DFT results

formula & case & method & remark & segregation energy from its most stable form, which pushes one Co off its site into an interstice, in bulk CoSi2 (negative if bound) (most stable site) [eV] \\
\hline
interstitial F at the Σ3 (112)[1-10] STGB in fluorite CoSi2 & areal solute density 1/1.04 nm⁻² & PBEsol & not checked against measurements & -1.44 \\